## monoclinic Ni2CoPtGe4 (space group Pm)
r2SCAN meta-GGA results
avg. distance from Ni to its 10 NNs: 2.602 Å
avg. distance from Co to its 10 NNs: 2.549 Å